First-principles data

crystal & space group & system & method & remark & result \\
\hline
interstitial hydrogen near the interface between HfSiO4 and Si(001) & - & 0.1 Å into the Si from interface 1, the upper (001) face of Si against HfSiO4, bonded to 1 O at charge +1, bonded to 1 Si at charge -1 & HSE06 & one site in one model & net magnetic moment (spin only) in charge state +1 0.00 μ_B; length of the shortest bond formed by the H atom, with O, charge state +1 0.968 angstrom; partial charge of the hydrogen atom from intrinsic atomic orbitals, charge state +1 0.41 e \\
Cu3Al & Pmmn, No. 59 & unsupported 0.45-nm-thick nanosheet with (001) faces, made, 4 atomic planes, both surfaces mixed Al-Cu, terminating cut 0.77 Å above the next Cu plane, b longer than a & PBEsol on rescaled r²SCAN geometries & - & N(E_F) 0.407 states/(eV atom) \\
amorphous indium gallium zinc oxide with an atomic ratio of In:Ga:Zn = 1:4:1 & - & Ga atom (neighbours O at 1.84, 1.85 and 1.85 Å; nearest metal Ga at 3.06 Å; 1.69 Å from the defect) with the most spin in its sphere at an O vacancy with one H 4.3 Å away (charge 0; as H on metal; the missing O was bonded to 3 Ga; the metals nearest to the vacant site are Ga at 1.7 Å, Zn at 2.0 Å, In at 2.1 Å, Ga at 3.1 Å and Zn at 3.4 Å) & HSE06 on r²SCAN geometries & not checked against measurements; a learned potential made the glass; this method's Ga and In couplings were 30 to 70% too small in two measured radicals; the isotropic part lacks core polarization; this form is never the stable one in HSE06 & isotropic hyperfine parameter for ⁶⁹Ga 1777 MHz; gallium-69 principal hyperfine value of least magnitude 1705 MHz; intermediate-magnitude ⁶⁹Ga A-tensor principal component 1708 MHz; largest-magnitude principal value of the ⁶⁹Ga hyperfine tensor 1919 MHz \\
3-atom aluminum cluster on the (111) surface of silicon, each top Si atom capped by one H & - & most favorable adsorption geometry found, cluster unreacted with the surface & r²SCAN+rVV10 & this method missed its lab check; the intact adatom is only metastable; rests on an intact structure that is metastable against reacting with the surface & energy released per atom when isolated adatoms aggregate into the cluster (positive if exothermic) 0.75 eV; dissociation energy for loss of one atom as an isolated adatom 1.24 eV \\